Computed values

| Compound | Symmetry | System | Theory | Remark | Result |
|---|---|---|---|---|---|
| Nb4MoSi3 | C2/c | Vac_Mo^{×} defect, 32-atom host supercell | HSE03 | - | density of states within about 0.4 eV of the Fermi level 0.507 states/eV per atom |
| ScGe | Pnma | Ge_i^{×} defect, 32-atom host supercell | TASK | - | density of states within about 0.4 eV of the Fermi level 0.423 states/eV per atom |
| Sr9In3O2 | P-3m1 | In_i^{×} defect, 28-atom host supercell | rev-vdW-DF2 | - | density of states within about 0.4 eV of the Fermi level 0.863 states/eV per atom |
| Sc2FeCo3 | R-3m | Hf_Sc defect, substituted fraction x = 1/8 | DFT (r2SCAN) | - | density of states within about 0.4 eV of the Fermi level 0.695 states/eV per atom; spin polarisation near the Fermi level -38.81 %; net spin moment of the cell 19.83 μB; largest spin moment on one atom 2.587 μB |
| Cu2VSe2S2 | Cmm2 | - | DFT-LDA | - | density of states within about 0.4 eV of the Fermi level 0.630 states/eV per atom |
| Cs3RbK2Bi2 | P3m1 | F_i^{×} defect, 32-atom host supercell | BEEF-vdW | - | density of states within about 0.4 eV of the Fermi level 1.069 states/eV per atom |
| HfNiSi2 | P4/nmm | Fe substituting for Ni, 1 in 8 | hybrid DFT (HSE06) | - | density of states within about 0.4 eV of the Fermi level 0.388 states/eV per atom |
| Sc3Ir6Al2Ga19 | P1 | pair in the far arrangement | DFT (r2SCAN) | - | density of states within about 0.4 eV of the Fermi level 0.398 states/eV per atom |
| CuHf2Bi3 | P-4m2 | Bi_i^{×} defect, 24-atom host supercell | hybrid DFT (HSE06) | - | density of states within about 0.4 eV of the Fermi level 0.348 states/eV per atom |
| Sr2RuGa3 | P6_3/mmc | Vac_Sr^{×} defect, 36-atom host supercell | hybrid DFT (HSE06) | - | density of states within about 0.4 eV of the Fermi level 0.449 states/eV per atom |
| Ge6Si5C | Pm | As_Ge defect (site 2 of 6), substituted fraction x = 1/12 | DFT-LDA | - | density of states within about 0.4 eV of the Fermi level 0.144 states/eV per atom |
| Ti3Ta2NbRu6 | P4mm | - | optB88-vdW | - | density of states within about 0.4 eV of the Fermi level 1.088 states/eV per atom |
| Hf6RhSn2 | P-62m | Sn_Hf^{×} defect (13-fold site), 27-atom host supercell | BLYP | - | density of states within about 0.4 eV of the Fermi level 0.807 states/eV per atom |
| Mg5Pd2Cu | Pbam | Ca_Mg defect (13-fold site), substituted fraction x = 1/20 | rev-vdW-DF2 | - | density of states within about 0.4 eV of the Fermi level 0.329 states/eV per atom |
| Yb2CN2O2 | P-3m1 | Si_C defect, substituted fraction x = 1/4 | r²SCAN+SOC | - | density of states within about 0.4 eV of the Fermi level 2.496 states/eV per atom |
| Zr4S2Se5Te | P3m1 | Sb substituting for Te, 1 in 4 | vdW-DF3-opt1 | - | density of states within about 0.4 eV of the Fermi level 0.220 states/eV per atom |
| ZrMn6AlSn5 | P-6m2 | Pb substituting for Sn (site 3 of 4), 1 in 15 | DFT (r2SCAN) | - | density of states within about 0.4 eV of the Fermi level 0.517 states/eV per atom; spin polarisation near the Fermi level -18.22 %; net spin moment of the cell 41.51 μB; largest spin moment on one atom 2.686 μB |
| Zr8N7 | C2/m | P_N defect (site 4 of 4), substituted fraction x = 1/14 | DFT (PBEsol) | - | density of states within about 0.4 eV of the Fermi level 0.336 states/eV per atom |
| V2AlC MAX phase | - | Ge_C defect, substituted fraction x = 1/8 | hybrid DFT (HSE06) | - | density of states within about 0.4 eV of the Fermi level 0.455 states/eV per atom |
| Ag9In4 | P-43m | Ag_i^{×} defect, 52-atom host supercell | SOGGA | doubtful | density of states within about 0.4 eV of the Fermi level 0.240 states/eV per atom |
| Ca2RhPt3 | R-3m | H_i^{×} defect, 24-atom host supercell | MGGAC | - | density of states within about 0.4 eV of the Fermi level 0.506 states/eV per atom |
| Mo4Ni3 | Cmmm | Ti_Mo defect (15-fold site), substituted fraction x = 1/16 | DFT (r2SCAN) | - | density of states within about 0.4 eV of the Fermi level 1.089 states/eV per atom |
| IrAg8 | I4/mmm | Vac_Ag^{×} defect (next to 11 Ag and 1 Ir), 27-atom host supercell | DFT (PBEsol) | - | density of states within about 0.4 eV of the Fermi level 0.499 states/eV per atom |
| Fe4ZnGaC2 | P-6m2 | - | DFT (r2SCAN) | - | density of states within about 0.4 eV of the Fermi level 0.495 states/eV per atom; spin polarisation near the Fermi level -46.02 %; largest spin moment on one atom 1.718 μB |